(010)-oriented Sr3Pd2Sn3 surface (C2/m), 7.0 Å slab
functional: DFT-r2SCAN
mean density of states in a window of roughly ±0.2 eV centred on E_F: 0.595 states/eV per atom

Mg4YCu2 (R-3m), V_{Y}⁰ center, 28-atom supercell, referenced to the pure elements
functional: PET-MAD-S 1.6 (machine-learned potential)
defect formation energy: 1.8 eV

sanguite (potassium trichlorocuprate(II)), (001) surface, 8.6 Å slab
functional: DFT-r2SCAN
remark: not the ground state; doubtful
IP: 6.5 eV

Y2Sc3InN6 (P3m1)
functional: DFT (LDA)
calculated widest gap in the density of states around E_F: 0.360 eV
calculated HOMO-LUMO gap: 0.360 eV

keithconnite (Pd20Te7), Bi_{Pd} center (site 3 of 4), 1 out of 20
functional: r²SCAN+SOC
mean density of states in a window of roughly ±0.4 eV centred on E_F: 0.454 states/eV per atom

TiNbCo5Al (P4/mmm), Al_{Co}⁰ center (next to 8 Co and 4 Nb), 32-atom supercell, referenced to the pure elements
functional: MACE-MPA-0 (machine-learned potential)
defect formation energy: -1.0 eV

(010)-oriented MgZnS2 surface (Pmc21), 13.5 Å slab
functional: DFT-PBEsol
surface energy γ: 0.6 J m-2

Na2Fe2OSe2 (I4/mmm), (100) surface, 6.0 Å film
functional: DFT-PBEsol
surface energy γ: 0.6 J m-2

Sc2InS, (11-20)-cut slab, film thickness ~9 Å, plane indexed on the ordered lattice, Te replacing the outermost S atoms
functional: DFT-PBEsol
mean density of states in a window of roughly ±0.2 eV centred on E_F: 0.794 states/eV per atom

Mg2Ga (P31c)
functional: DFT-PBEsol
mean density of states in a window of roughly ±0.4 eV centred on E_F: 0.342 states/eV per atom

(100)-oriented SrScAs surface (P4/nmm), 14.9 Å slab
functional: DFT-r2SCAN
mean density of states in a window of roughly ±0.2 eV centred on E_F: 0.757 states/eV per atom

Y3PdIn2Al3 (P31m), H_{i}⁰ center, 27-atom supercell, referenced to the pure elements
functional: PET-OMat-S (machine-learned potential)
defect formation energy: -0.1 eV

BaCaRu2O8 (P-1), Cl_{O} center (4-fold site), 1 out of 24
functional: DFT-r2SCAN
energy of substitution: 0.7 eV

MgLa2Sn8 (P4/mmm), neutral Sn vacancy (site 2 of 3), 33-atom cell, from the pure elements
functional: optB88-vdW
remark: doubtful: it includes the strain energy of another functional's geometry
defect formation energy: 1.1 eV

NbPt2Al5 (Fmmm)
functional: BLYP
mean density of states in a window of roughly ±0.4 eV centred on E_F: 0.438 states/eV per atom

(110)-oriented Ba4GaO surface (Pmn21), 12.4 Å slab
functional: optB88-vdW
remark: doubtful: it includes the strain energy of another functional's geometry
surface energy γ: 0.7 J m-2

Ba2TbSbO6 (Fm-3m)
functional: DFT-r2SCAN
calculated widest gap in the density of states around E_F: 2.713 eV
calculated HOMO-LUMO gap: 1.367 eV

Y3IrAu2In3 (P-62m), (10-10) surface, 6.6 Å film
functional: DFT-PBEsol
WF: 3.3 eV

Sn3AsTe2 (I4/mmm)
functional: DFT-PBEsol
compression modulus: 51 GPa

CrCl3 (chromium trichloride), free-standing 2D crystal
functional: HSEsol
conduction band minimum below the vacuum level: 4.3 eV

(100)-oriented MoIr2Co surface (I4/mmm), 5.7 Å slab
functional: DFT-PBEsol
mean density of states in a window of roughly ±0.2 eV centred on E_F: 1.602 states/eV per atom
spin polarization near the Fermi level: -17.50 %
largest atomic spin magnetic moment: 1.390 μB

MgHg4Te5 (Cm), Br substituting for Te (site 5 of 5), 1 in 15
functional: r²SCAN+D3(BJ)+SOC
remark: doubtful: it includes the strain energy of another functional's geometry
energy of substitution: -0.4 eV

(11-20)-oriented Mg2B surface (P-3m1), 7.8 Å slab
functional: DFT-r2SCAN
WF: 3.8 eV

Pt3TeS4Se, neutral Se-on-S antisite (site 2 of 2) in a sheet, 36-atom cell
functional: DFT-HSE06
remark: doubtful
IP: 5.9 eV

ZrAgZn2 (P4/mmm), W_{Zr} center, 1 out of 8
functional: r²SCAN+SOC
mean density of states in a window of roughly ±0.4 eV centred on E_F: 0.476 states/eV per atom

Ni2InBi (P-6m2), Ge_{Bi} center (site 1 of 2), 1 out of 9
functional: DFT-r2SCAN
energy of substitution: -0.4 eV

(11-20)-oriented InAl4As4Sb surface (R3m), 4.1 Å slab
functional: DFT (LDA)
IP: 5.6 eV

H2MgHgO2F2 (Pm)
functional: DFT-r2SCAN
crystal density: 5.885 g/cm3
mean NN distance: 1.459 Å
lattice constant a: 4.821 Å
b lattice parameter: 3.215 Å
cell parameter along the c axis: 5.405 Å
lattice parameter β (conventional cell): 90.66 degrees

Al4PAsSb2 (R3m), V_{Al}⁰ center (next to 1 P and 3 Sb), 32-atom simulation cell
functional: DFT-r2SCAN
net spin magnetic moment per cell: 0.987 μB
largest atomic spin magnetic moment: 0.252 μB

Mg2SiTe4 (I-42m), V_{Si}⁰ center, 56-atom simulation cell
functional: HISS
calculated widest gap in the density of states around E_F: 1.764 eV
calculated HOMO-LUMO gap: 1.764 eV

(010)-oriented LaTaN2O surface (P21/m), 3.9 Å slab
functional: DFT-PBEsol
surface energy γ: 0.9 J m-2

Rh7Ni2 (P-31m), Pt_{Ni} center, 1 out of 6
functional: DFT-HSE06
mean density of states in a window of roughly ±0.4 eV centred on E_F: 0.752 states/eV per atom
spin polarization near the Fermi level: 5.47 %
largest atomic spin magnetic moment: 1.378 μB